Computed values

spinel ZnSc<sub>2</sub>O<sub>4</sub> / r2SCAN / mean Bader basin volume (Zn): 11.4 Å³ / mean Bader basin volume (Sc): 8.2 Å³ / mean Bader basin volume (O): 13.8 Å³
Sc<sub>2</sub>Ir<sub>5</sub>Sn (Pbam) / r2SCAN / mean interband ε2 from 800 to 2500 nm: 40
TiWB (Fmmm) / r2SCAN / field gradient Vzz (Ti): 1.79 ×10²¹ V/m² / field gradient's asymmetry (Ti): 0.07 / quadrupole coupling size (Ti): 10.7 MHz / highest NQR line (Ti): 2.29 MHz / field gradient Vzz (W): -3.64 ×10²¹ V/m² / field gradient's asymmetry (W): 0.17
YMgAl<sub>4</sub> (Immm) / r2SCAN / permittivity at 633 nm (ε1): -8.1 / permittivity at 633 nm (ε2): 38
ScZr<sub>2</sub>Zn<sub>6</sub> (P6/mmm) / r2SCAN / electrons per atom (filled shells, Sc 3d): 2.2 / band centre from the Fermi level (filled shells, Sc 3d): -1.62 eV / electrons per atom (filled shells, Zr 4d): 3.6 / band centre from the Fermi level (filled shells, Zr 4d): -1.66 eV / electrons per atom (filled shells, Zn 3d): 9.9 / band centre from the Fermi level (filled shells, Zn 3d): -7.23 eV
Rb<sub>2</sub>TaTe<sub>3</sub> (P-1) / r2SCAN+rVV10 / bulk modulus: 14 GPa
Cs<sub>3</sub>La<sub>2</sub>PuS<sub>6</sub> (C2/m) / r2SCAN+rVV10 / mean electron effective mass: 30.00 m_e
V<sub>2</sub>RuRh<sub>9</sub> (P4/mmm) / r2SCAN / states at the Fermi level per eV per atom of its element (V 3d): 0.80 / states at the Fermi level per eV per atom of its element (Ru 4d): 1.50 / states at the Fermi level per eV per atom of its element (Rh 4d): 0.63